DFT results

Q: What does r2SCAN+rVV10 give for rock-salt NaH(100) deposited on PbFCl-type BaHCl(001)?
A: The work of separation per unit area is 0.210 J m⁻², the shortest distance across the interface is 2.77 Å and the dipole-induced potential shift at the interface is -0.513 eV.